Ni3Al in Pm-3m, vacancies created by randomly removing Ni atoms, 2.9 per 100 lattice sites, i.e. 4% of the Ni sublattice, ferromagnetic initialization by PBEsol (remark: any ferromagnetism of this host is weak, and may not be real) => mean absolute value of the on-site magnetic moments mi 0.15 μB, maximum magnitude of the on-site magnetic moment 0.25 μB